Simulation summary

formula & symmetry & system & theory & remark & mean electron effective mass [m_e] \\
\hline
tetragonal Cs$_2$MnF$_2$Cl$_4$ & I4/mmm, no. 139 & - & r2SCAN+rVV10 & - & 1.06 \\
MgZn3Se4 & P-43m & - & WC & - & 0.12 \\
orthorhombic MgZn$_2$S$_2$Se & Imm2, no. 44 & - & SCAN+rVV10 & - & 0.20 \\
Ca4MgS5 & Immm & - & DFT-r2SCAN & doubtful & 0.43 \\
trigonal Mg$_2$Cd$_2$S$_3$Se & P3m1, no. 156 & - & DFT-r2SCAN & - & 0.20 \\
tetragonal CsCaSb & P4/nmm, no. 129 & - & optB88-vdW & - & 0.21 \\
rhombohedral Cd$_6$HgS$_6$Se & R3m, no. 160 & - & r2SCAN+rVV10 & - & 0.11 \\
trigonal ScGaCu$_2$O$_4$ & P-3m1, no. 164 & superlattice period 1 + 1 & MS0 & - & 0.49 \\
CdZn4O5 & I-4m2 & - & DFT (LDA) & doubtful: the gap is so narrow that the bands may be inverted & 0.07 \\
monoclinic Cs$_2$RbTlPd$_2$S$_4$ & Cm, no. 8 & - & HSEsol & - & 1.17 \\
tetragonal CsK$_2$Au$_3$ & P4/mmm, no. 123 & - & DFT-r2SCAN & doubtful: the gap is so narrow that the bands may be inverted & 0.26 \\
SrCO3 & R3m & - & DFT-r2SCAN & - & 0.88 \\
LuRhF6 & R-3 & - & DFT-r2SCAN & doubtful & 1.92 \\
hexagonal RbAgTe & P-6m2, no. 187 & - & DFT (LDA) & doubtful: the gap is so narrow that the bands may be inverted & 0.06 \\
monoclinic Mg$_2$Cd$_2$Se$_3$Te & Pm, no. 6 & - & optB88-vdW & - & 0.12 \\
Cs2SnTeO6 & R3 & - & DFT-PBEsol & - & 0.47 \\
monoclinic Rb$_2$TiCl$_2$Br$_4$ & C2/m, no. 12 & - & DFT-r2SCAN & doubtful & 2.70 \\
monoclinic CuBiO$_2$ & C2/m, no. 12 & - & DFT-PBEsol & - & 0.32 \\
tetragonal K$_2$TeCl$_4$I$_2$ & I4/m, no. 87 & - & DFT-HSE06 & - & 0.69 \\
rhombohedral Ca$_2$BiIO$_6$ & R3, no. 146 & - & DFT-r2SCAN & - & 0.67 \\
tetragonal CuAlSnS$_4$ & I-4, no. 82 & - & DFT-PBEsol & - & 0.22 \\
InGe2NbO8 & I-4m2 & - & DFT-PBEsol & - & 1.29 \\
trigonal NaLiTa$_2$S$_4$ & P-3m1, no. 164 & - & TASK & - & 0.57 \\
Ba2ScTaO6 & P4/mmm & - & r2SCAN+D3(BJ)-ATM & - & 0.62 \\
cubic MgTaIrZn & F-43m, no. 216 & - & DFT-HSE06 & - & 0.47 \\
rhombohedral PbSnSSe & R3m, no. 160 & - & mBJ & doubtful & 0.16 \\
trigonal Ba$_3$SnTi$_2$O$_9$ & P-3m1, no. 164 & - & DFT-PBEsol & doubtful & 1.36 \\
trigonal MgAg$_2$Te$_2$ & P-3m1, no. 164 & - & LDA (VWN) & - & 0.05 \\
monoclinic MgZnHfO$_4$ & Cm, no. 8 & - & r2SCAN+D3(BJ)-ATM & - & 0.42 \\
rhombohedral CdYAsSe & R3m, no. 160 & - & DFT-r2SCAN & - & 0.19 \\
orthorhombic Al$_2$AsSbO$_8$ & Cmmm, no. 65 & - & DFT-PBEsol & - & 0.28 \\
tetragonal RbNaZn$_2$P$_2$ & P4mm, no. 99 & - & MS1 & - & 0.19 \\